Simulation summary

Task: estimate the r2SCAN+rVV10 shifted to the HSE06 gap result for PuCu₂Br₈ [C2/m].
Answer: refractive index at 589 nm 2.80